Calculated properties

At the HSE06-D3(BJ)//r2SCAN+rVV10 with a ωB97M-V cluster correction level, the reaction Si-H* + InMe2(dmp) → Si-InMe(dmp)* + CH4 (ligand exchange on a hydrogen-ended surface; dmp = 3-dimethylaminopropyl) on H:Si(100)-2×1 with both atoms of every dimer singly terminated (1.18 nm² cell) (remark: not checked against measurements) shows an E_a (from the adsorbed state) of 1.58 eV, a relative energy of the TS (separated reactants = 0) of 0.95 eV and a back-reaction barrier from the surface-bound products of 2.29 eV. At the r²SCAN level, an O atom (bonded to 2 In and 1 Zn; to 3 In and 1 Zn without the defect; 3.69 Å from the defect) at interstitial H (charge -1; as a hydroxyl; nearest metals Zn at 2.4 Å, Zn at 2.4 Å, Zn at 2.5 Å, In at 2.5 Å and In at 3.1 Å) in amorphous InZnO_x (In/Zn = 5/1) (remark: not checked against measurements; a learned potential made the glass; metals trap two of the electrons, and in HSE06 such forms are almost never as stable as charge +1; includes a lasting rearrangement of the glass; without the cell's charged background, about 0.2 eV higher per unit of positive charge; with the core hole its sign may differ) shows an O 1s XPS binding energy shift (initial-state approximation) referenced to the mean of all O sites in the defect-free film of -0.86 eV and an initial-state oxygen 1s core-electron binding energy minus that of the same atom without the defect of -1.46 eV. According to r2SCAN ΔSCF, an O atom (neighbours Zn at 1.89 Å (which has 3 O), Zn at 1.96 Å (4 O), Zn at 2.00 Å (4 O), Zn at 2.05 Å (4 O); 3.11 Å from the defect) at an O vacancy (charge 0; the missing O was bonded to 2 In and 2 Zn; nearest metals In at 1.5 Å, Zn at 1.9 Å, Zn at 2.4 Å, In at 2.5 Å and Zn at 2.9 Å) in amorphous InZnO_x (In/Zn = 1/2) (remark: not checked against measurements; a learned potential made the glass; includes a lasting rearrangement of the glass) has an E_B(O 1s) − ⟨E_B(O 1s, defect-free film)⟩ of 0.13 eV. At the r2SCAN+rVV10 level, the reaction Si-H + H2S → Si-SH + H2 of one molecule with one Si-H bond in hydrogenated a-Si containing 10 atomic percent hydrogen (represented by H12Si108) (at one 1.49 Å bond picked as typical, with the attacked Si bonded to 1 H and 3 Si, and the leaving H to 1 Si, in the product) (remark: a learned potential made the glass) shows a net atomic charge on the attacked Si (Bader) of 0.37 e and a partial charge (Bader) on the molecule's S of -0.67 e. According to PBEsol ΔSCF on r2SCAN+rVV10 geometries, a surface Si atom (bonded to 3 N, and to O of the adsorbate; 0.2 Å below the adsorbate-free surface's top heavy atom; one of 2 alike) beside intact adsorbed dicobalt hexacarbonyl tert-butylacetylene on bare β-Si3N4(0001) (coverage 0.67 per nm²) (remark: its lab check passed, but had no case like this; the surface is metastable, as it has a lower form; partly dissociated, with a bond stretched by over 18%; at best metastable, as a reacted form is lower; a bond of the surface opens) has a Si 2p3/2 binding energy (referenced to the vacuum level of the adsorbate-free surface, calibrated to one measured line) of 106.54 eV and a Si 2p3/2 relative binding energy (substrate line set to zero) of -0.18 eV. At the RPBE//r2SCAN+rVV10 level, the removal of one surface atom as AlCl3(g) on initially bare (1-102) surface of α-Al2O3 after O → 2 Cl exchange at 4.1 O sites per nm² (1.22 nm² cell) (remark: not checked against measurements; a rebuilt layer, which a real surface needn't reach; an upper bound) shows a minimum removal energy over the sites sampled, any ligands coming from the surface of 1.50 eV. At the r²SCAN level, a Zn atom (with a share of the trapped electrons; neighbours O at 1.89, 2.04 and 2.14 Å; nearest metal Zn at 2.39 Å; 3.36 Å from the defect) at interstitial H (charge -1; as a hydroxyl; nearest metals Zn at 2.2 Å, Zn at 2.4 Å, Ga at 2.4 Å, Zn at 2.7 Å and Zn at 2.8 Å) in amorphous In-Ga-Zn oxide (In:Ga:Zn = 1:3:6) (remark: not checked against measurements; a learned potential made the glass; metals trap two of the electrons, and in HSE06 such forms are almost never as stable as charge +1; includes a lasting rearrangement of the glass; without the cell's charged background, about 0.2 eV higher per unit of positive charge; with the core hole its sign may differ) shows a Zn 1s XPS binding energy shift (initial-state approximation) referenced to the mean of all Zn sites in the defect-free film of 0.77 eV and an initial-state zinc 1s core-electron binding energy minus that of the same atom without the defect of 0.41 eV. According to r²SCAN, an O atom (bonded to 2 In and 1 Ga; 3.57 Å from the defect) at interstitial H (charge -1; as a hydroxyl; nearest metals In at 2.5 Å, In at 2.5 Å, In at 2.8 Å, In at 3.0 Å and In at 3.3 Å) in amorphous In-Ga oxide (In:Ga = 3:1) (remark: such values missed their lab check; a learned potential made the glass; it may ionize in a larger cell; metals trap two of the electrons, and in HSE06 such forms are almost never as stable as charge +1; includes a lasting rearrangement of the glass) has a ¹⁷O C_Q of 5.49 MHz and an asymmetry parameter η of the electric field gradient tensor of 0.41. At the PBEsol ΔSCF on r2SCAN+rVV10 geometries level, a C atom (bonded to 3 H and C) of intact adsorbed EtCOOH on fluorinated (-111) surface of monoclinic HfO2 with 18.3 F atoms per nm² (coverage 0.76 per nm²) (remark: its lab check passed, but had no case like this; the surface is metastable, as it has a lower form; a bond of the surface opens) shows a C 1s binding energy (referenced to the vacuum level of the adsorbate-free surface, calibrated to one measured line) of 290.93 eV. At the LAK on r2SCAN geometries level, a Zn atom (bonded to 4 O at 1.91 to 2.13 Å) in amorphous oxide with a metal composition of In:Ga:Zn = 1:1:2 (defect-free, quenched sample 8) (remark: such values missed their lab check; a learned potential made the glass) shows a ⁶⁷Zn quadrupolar coupling constant C_Q of 25.6 MHz. According to ωB97M-V//ωB97X-D3(BJ), the gas-phase dissociation Ni(vtms)(CO)3 → Ni(CO)3 + SiMe3(vinyl) (vtms: vinyltrimethylsilane) (remark: not checked against measurements) has a bond dissociation energy at 0 K of 0.75 eV. At the r2SCAN ΔSCF on HSE06 geometries level, a Ga atom (bonded to 4 O at 1.80 to 1.89 Å; 3.4 Å from the defect's centre; 3.4 Å into the amorphous InGaZnO4 from the interface) at an O vacancy with added F (charge +1; 4.0 Å into the amorphous InGaZnO4 from the interface) in a stack of a-SiO2 on a-InGaZnO4 (model 2) (remark: atoms' shifts narrowly missed their lab check; one small model of the interface; includes a wider rearrangement of the stack; atoms move off their sites) shows a ΔE_B(Ga 2p) relative to the same atom in the defect-free system of 0.30 eV. According to r2SCAN+rVV10, zinc blende GaN with Cr on 4.17% of the cation sites (stress-free, one quasi-random Ga46Cr2N48 cell) has a volume per cation of 22.67 Å^3 and a total spin magnetic moment per cell, from a ferromagnetic starting configuration of 6 μ_B. At the HSE06 on r2SCAN geometries level, an O atom (bonded to 3 Ga; 2.68 Å from the defect) (the higher in coupling of 2 such) at an O vacancy holding two H (charge 0; as two H on metals; the missing O was bonded to 3 Ga; nearest metals Ga at 1.9 Å, Ga at 2.0 Å, Ga at 2.1 Å, Ga at 3.7 Å and Ga at 3.9 Å) in amorphous InGaO_x (In/Ga = 1/5) (remark: such values missed their lab check; a learned potential made the glass) shows a ¹⁷O C_Q of 5.42 MHz. At the PBEsol ΔSCF on HSE06 geometries level, an N atom (bonded to 3 Si at 1.73 to 1.74 Å; 2.8 Å from the defect's centre; 3.7 Å into the amorphous Si3N4 from the other interface) at an N vacancy (charge 0; spin moment 1 μB; 4.3 Å into the amorphous Si3N4 from the interface) in a stack of Si3N4 film on the Si(001) substrate (remark: atoms' shifts narrowly missed their lab check; one small model of the interface) shows an initial-state contribution to the N 1s core-level shift relative to the mean line position inside defect-free amorphous Si3N4 of 0.24 eV and a N 1s final-state shift, referenced to the mean peak position in the interior of the pristine amorphous Si3N4 of -0.19 eV. At the HSE06 ΔSCF on r2SCAN+rVV10 geometries level, a Cl atom (in Cl2Ga; bonded to Ga) of the adsorbed product of the step O-H* + GaCl3 → O-GaCl2* + HCl on hydroxyl-covered wurtzite-type ZnO(0001) bearing 5.6 bridge-bonded OH groups per square nanometer (coverage 0.92 per nm²) (remark: its lab check passed, but had no case like this; the slab has an unscreened polarization field; the slab's own field lowers the top's lines by roughly 0.2 eV against the substrate's; the product may have lower forms) shows a Cl 2p3/2 binding energy (referenced to the vacuum level of the adsorbate-free surface, calibrated to one measured line) of 202.49 eV. According to RPBE//rev-vdW-DF2, CCHCHCHCC(ads) → CCCHCHCC(ads) + H(ads) on the Rh(100) surface (remark: not checked against measurements) has a ΔE_rxn (species adsorbed separately) of 0.14 eV. At the LAK on r2SCAN geometries level, an O atom (bonded to 1 In and 2 Ga at 1.85 to 2.18 Å) in amorphous InGaO_x (In/Ga = 2/1) (defect-free, quenched sample 8) (remark: such values missed their lab check; a learned potential made the glass) shows a ¹⁷O C_Q of 6.59 MHz. At the r2SCAN+rVV10 level, a shorted capacitor of polar (Pca21) HfO2 (001) between Mo-ended MoN(0001) electrodes (8 cation planes thick, NiAs-type MoN strained to fit the film, abrupt single-domain model, polarization counted from cubic fluorite) (remark: not checked against measurements; the electrode is strained by up to 5.7%) shows an electric field across the film thickness (negative when opposing the polarisation) of 3.6 MV/cm. At the HISS level, interstitial H in amorphous In-Zn oxide (In:Zn = 2:1) (Fermi level at the conduction band minimum, against ½H2) (remark: a learned potential made the glass; the activation energy is too high, to judge by measurements) shows a σ over samples of min E_f + E_m (long-range), charge +1 of 0.10 eV. According to ωB97M-V/SMD//B3LYP-D4, the oxidation of the Si-Si linkage in Si(SiH3)(OH)2-SiH3 (a molecular model of silicon) in aqueous media with H2O2 as the oxidant (no further explicit waters, etchant at 1 mol/L, one-step oxidation) (remark: this method missed its lab check; probably too high, as this functional overestimates saddles with a long O-O bond) has a largest free energy barrier at 25 °C measured from the reactants or any preceding minimum of 135.0 kJ mol⁻¹, a log10 of the per-bond transition state theory rate in s⁻¹ at 25 °C in 1 M etchant of -10.9 and a log_10 of the second-order transition-state theory rate constant per bond in M⁻¹ s⁻¹ (25 °C, dilute limit) of -10.9. At the r2SCAN+rVV10 level, the reaction B-N + HBr → B-Br + H-N of one molecule with one B-N bond in sp²-bonded amorphous phase of BN (at one 1.44 Å bond picked as typical, with the attacked B bonded to 3 N, and the leaving N to 3 B at angles of 110° and 119° to the bond, before the molecule comes) (remark: the glass is a bond-switching model) shows a net atomic charge on the attacked B (Bader) of 2.26 e and a leaving N Bader charge of -2.26 e. At the rev-vdW-DF2 level, Zn in place of one Cu atom 5.4 Å below the Cu(100) surface shows a Zn height above the topmost atoms of the clean surface of -5.33 Å, an off-site displacement of Zn of 0.03 Å, a Zn–Cu NN distance of 2.56 Å, a q_Bader(Zn) of 0.22 e and a Δr_max (host atoms) of 0.07 Å. At the PBEsol ΔSCF on r2SCAN+rVV10 geometries level, an O atom (bonded to C, and to Zr of the surface) of intact adsorbed CF3COOH on bare monoclinic ZrO2(-111) (coverage 0.75 per nm²) (remark: its lab check passed, but had no case like this; at best metastable, as a reacted form is lower; a bond of the surface opens) shows an O 1s binding energy (referenced to the vacuum level of the adsorbate-free surface, calibrated to one measured line) of 536.55 eV and an O 1s relative binding energy (substrate line set to zero) of 1.21 eV. According to PW6B95-D3(BJ)//ωB97X-D3(BJ), the reactant complex of the gas-phase protolysis Si(CH3)4 + HI → SiI(CH3)3 + CH4 (singlet) (remark: not checked against measurements) has a H − H(separated reactants) at 298 K of -3.1 kJ mol⁻¹. According to ωB97X-D3(BJ), the ligand redistribution In(CH3)3(g) + SiCl(CH3)3(g) → In(CH3)2Cl(g) + Si(CH3)4(g) has a length of the first reactant's indium–carbon bond undergoing reaction of 2.15 Å, a Mayer bond index for the In-C bond that reacts in the first reactant of 1.03, a Hirshfeld charge of In in the first reactant of 0.60 e, a bond distance d(Si–Cl) (reactant 2, reacting bond) of 2.08 Å, a Mayer bond order of the reacting Si-Cl bond in the second reactant of 1.09 and a Hirshfeld charge on Si in the second reactant of 0.39 e. According to harmonic transition-state theory on rev-vdW-DF2, Ru(dmbd)(CO)3* → Ru(CO)3* + dmbd* on Ru(10-15) at 5.9 CO per nm² precoverage (1.69 nm² cell, dmbd: 2,3-dimethylbutadiene) (remark: this method missed its lab check on clean surfaces' barriers; any barrier to entering the layer is left out; no saddle was found on the path; may be too fast, as any rise to the separated fragments isn't counted) has a log10 of the probability of reaction per impinging gas molecule at 300 °C, provided the layer does not block it of 0.0. At the r2SCAN with HSE06 band edges level, Mn on Al's site in GaAl3P4 in P-43m (an ordered alloy) (remark: this method missed its lab check) shows a maximum stable charge state, q_max of 1 e and a lower end of the stable charge-state range of -1 e. According to LAK on r2SCAN geometries, an O atom (bonded to 2 In and 2 Zn; 3.35 Å from the defect) at an O vacancy (charge 0; the missing O was bonded to 2 In and 2 Zn; nearest metals In at 1.2 Å, Zn at 2.0 Å, In at 2.5 Å, Zn at 2.7 Å and Zn at 3.6 Å) in amorphous InZnO_x (In/Zn = 1/5) (remark: such values missed their lab check; a learned potential made the glass) has a ¹⁷O C_Q of 4.02 MHz. According to DD-RSH-CAM, Br_O in O3PbZr in Pbam, No. 55 (on the 4f site with 2 Zr neighbours at a mean 2.05 Å) (remark: this charge state isn't settled) has a minimum Br–Zr interatomic distance in charge state +1 of 2.57 Å, an off-center distance of the Br dopant, charge state +1 of 0.09 Å, a minimum Br–Zr interatomic distance in charge state -1 of 2.61 Å and an off-center distance of the Br dopant, charge state -1 of 0.14 Å. According to r²SCAN, the O-site F dopant in amorphous InGaZnO (In/Ga/Zn = 4/2/3) (at an O site originally bonded to Ga at 1.88 Å, Zn at 2.05 Å, Zn at 2.06 Å, In at 2.41 Å) (remark: a learned potential made the glass; not checked against measurements; one site in one model) has a Fermi level, counted upwards from the conduction band minimum, at which the ion takes two electrons and parts into a neutral O vacancy and a distant ion (charge +1) of 0.77 eV. At the r²SCAN level, interstitial O at the B core of the 90° Shockley partial in BAs in F-43m (Burgers vector 1/6⟨112⟩, line along ⟨110⟩, glide plane (111), core structure: glide set, with the double-period reconstruction, one defect per 13.5 Å of line) (remark: this method missed its lab check in Si; the clean dislocation would itself be charged) shows a defect–dislocation interaction energy at defect charge q = 0, with attraction counted as positive of 2.34 eV.